First-principles data

TASK predicts that CO2-III (space group Cmce) has an electron band mass of 2.05 mₑ.
GGA-PBEsol predicts that Fe9Al2Ga (space group C2/c) has a mass per unit volume of 7.633 g/cm³, a mean NN distance of 2.447 Å, a lattice parameter a of 6.937 Å, a lattice parameter b of 12.01 Å, a unit cell dimension c of 6.937 Å and a lattice parameter β (conventional cell) of 109.5 °.
PET-OMat-S (machine-learned potential) gives Na2H2Te (space group C2/c) a lowest q = 0 optical phonon frequency ν_opt (minus sign if imaginary) of 37.11 1/cm.
GW (G₀W₀@PBE) gives CaZrPb2O6 (space group P4mm) (on the lattice of CaTiPb2O6) a computed min. direct gap of 2.756 eV.
SevenNet-0 (machine-learned potential) gives Ru6AgCu (space group C2/m) (remark: doubtful: it relaxed to a cell whose proportions differ from the given one's by over 8%) a Voigt–Reuss–Hill shear modulus of 16.71 GPa, a Young's modulus (Voigt–Reuss–Hill average) of 48.92 GPa, a Hill-averaged Poisson ratio of 0.464, a polycrystalline longitudinal elastic wave velocity v_l of 4.720 km/s, an isotropic aggregate V_S of 1.231 km/s and an elastic Debye temperature θ_D of 171.0 K.
DD-r²SCANH gives C5H8Se3 (space group C2/c) a computed min. direct gap of 4.016 eV.
GGA-PBEsol gives ScGaInYN4 (space group Pm) (remark: without LO-TO splitting) a top zone-centre optical mode of 624 1/cm.
DSH gives KAt (space group Fm-3m) a computed energy band gap of 5.25 eV.
HSE06 gives NbAu2Zn (space group Fm-3m) an average DOS within approximately ±0.2 eV of the Fermi level of 0.414 states/eV per atom and a Fermi-surface average of v_F of 5.577 10⁵ m/s.
r²SCAN gives PbS (space group I4/mmm) a formation energy per atom of -0.69 eV atom⁻¹. As measured, PbS (Fm-3m) has a formation enthalpy of -100.4 kJ/mol, or -0.5203 eV/atom (298 K).
MACE-MPA-0 (machine-learned potential) predicts that Ag2NiAl3 (space group P3m1) has a V/N of 15.6 Å3/atom.
r²SCAN predicts that Sc4Fe2O (space group I4/mmm) (on the lattice of Sc4Ga2O) has a mean NN distance of 2.418 Å and an average distance from the Fe site to its 9 nearest neighbors of 2.952 Å.